[PBEsol] magnesium cadmium mercury selenide MgCdHgSe3 [P-4m2, #115] (remark: without LO-TO splitting): top zone-centre optical mode = 303 cm^-1
[r2SCAN+SOC] intermetallic TiMo2Ru3 [P4/mmm, #123]: average volume per atom = 14.6 A^3/atom
[PET-OMat-S+D3(BJ) (machine-learned potential)] Sn3Pt2S8Se2 [P3m1], -0.5% uniaxial strain along [11-20]: lowest optical phonon frequency at Γ (imaginary shown as negative) = 17.59 cm^-1
[vdW-DF3-opt2] intermetallic Ba2SrCd2 [P-3m1, #164], on the lattice of Ba2SrIn2: N(E) within ~0.2 eV of EF = 1.262 states/eV per atom
[WC] GaBNP [P3m1, #156], -3.6% biaxial strain in the (0001) plane: hole effective mass mh* harmonically averaged over directions = 0.399 mₑ
[r2SCAN] ordered Cd0.6Zn0.4S [R3m, #160]: lowest optical phonon frequency at Γ (imaginary shown as negative) = 30.44 cm^-1, average lattice thermal conductivity at 300 K = 6.622 W/(m K), κ_lat ⊥ c at 300 K = 7.371 W/(m K), κl,avg (300 K, no isotope scattering) = 6.819 W/(m K)
[MACE-MPA-0 (machine-learned potential)] GdCuOSe [P4/nmm], +1.5% uniaxial strain along [100]: lowest optical phonon frequency at Γ (imaginary shown as negative) = 38.72 cm^-1
[PBEsol] LaTiBiO6 [P312]: heat of formation = -2.38 eV per atom